DFT results

| Compound | Space group | Case | Functional | Remark | Result |
|---|---|---|---|---|---|
| SrCaAsI | Pmm2, #25 | silver dopant on a calcium site (AgCa), (001) biaxial strain ε<sub>∥</sub> = +1% (ordered-cell indexing), 12.5% Ag | mBJ | - | net spin moment of the cell 1 μB; largest spin moment on one atom 0.165 μB |
| Ge<sub>2</sub>TiSiN<sub>4</sub>O<sub>2</sub> | P1, #1 | carbon dopant on a nitrogen site (CN) (site 2 of 4), 12.5% C doping | DFT (PBE) | - | net spin moment of the cell 1 μB; largest spin moment on one atom 0.241 μB |
| Sc<sub>2</sub>InAl<sub>2</sub>N<sub>5</sub> | Cm, #8 | neutral aluminum vacancy (VAl) (6-fold site), 30-atom supercell | DFT (PBE) | doubtful | net spin moment of the cell 0.327 μB; largest spin moment on one atom 0.039 μB |
| zinc telluride | - | neutral antisite zinc on the tellurium sublattice (ZnTe), 32-atom supercell | DFT (PBE) | doubtful: the moment doesn't fit the electron count, so bands are partly filled on this k-mesh | net spin moment of the cell 1.752 μB; largest spin moment on one atom 0.161 μB |
| zinc germanium dinitride | R3m, #160 | neutral zinc vacancy (VZn), 28-atom supercell | DFT (PBE) | doubtful: the moment doesn't fit the electron count, so bands are partly filled on this k-mesh | net spin moment of the cell 1.633 μB; largest spin moment on one atom 0.269 μB |
| chalcopyrite AgGaSe2 | I-42d | Mn substituting for Ag, 1 in 8 | DFT (PBE) | doubtful: the moment doesn't fit the electron count, so bands are partly filled on this k-mesh | net spin moment of the cell 4.718 μB; largest spin moment on one atom 4.040 μB |
| Co<sub>2</sub>NiSi<sub>6</sub> | P-3m1, #164 | manganese dopant on a cobalt site (MnCo), 25% Mn doping | r2SCAN meta-GGA | doubtful | net spin moment of the cell 1.9 μB |
| ferroelectric SnPS<sub>3</sub> | - | aluminum dopant on a tin site (AlSn) (9-fold site), 25% Al doping | optB86b-vdW | - | net spin moment of the cell 0.999 μB; largest spin moment on one atom 0.243 μB |